{"formula": "a free-standing (111) film of 5 cation layers cut from polar orthorhombic (Pca21) ZrO2", "case": "polar axis c, with 1 × (NH2⁻ added on the positive face and H⁺ added on the negative face) per 46 Å² cell", "xc": "r2SCAN+rVV10", "remark": "not checked against measurements; sensitive to the arrangement of H; the k-mesh can miss a band edge", "electron affinity from the bulk CBM at the positive polar surface [eV]": 2.14, "EA (bulk band edge, negative polar face) [eV]": 2.09}
{"formula": "gas-phase reaction Pd(Me-amd)2 + H2O → Pd(OH)(Me-amd) + HMe-amd", "case": "Me-amd: N,N'-dimethylacetamidinato", "xc": "PBE0-D3(BJ)", "magnitude of the imaginary frequency at the transition state [cm^-1]": 159, "O-H distance of the breaking bond at the TS [Å]": 0.994, "Pd-N distance of the breaking bond at the TS [Å]": 2.552, "forming N-H bond length in the transition state [Å]": 1.723, "forming Pd-O bond length in the transition state [Å]": 2.585}